Formula & Case & Theory & Remark & ¹⁷O quadrupole coupling C_Q (eQV_zz/h) [MHz] & Quadrupole asymmetry parameter η \\
\hline
glassy InGaZnO$_4$ & O atom (of a hydroxyl; neighbours Zn at 1.98 Å (which has 5 O), Zn at 2.14 Å (5 O), In at 2.36 Å (6 O); H at 0.967 Å; 0.97 Å from the defect) at interstitial H (charge -1; as a hydroxyl; nearest metals Zn at 2.5 Å, Zn at 2.5 Å, Ga at 2.7 Å, In at 2.9 Å and Ga at 3.0 Å) & HSE06 on r2SCAN geometries & such values missed their lab check; a learned potential made the glass; it may ionize in a larger cell; metals trap two of the electrons, and in HSE06 such forms are almost never as stable as charge +1 & -6.54 & 0.23 \\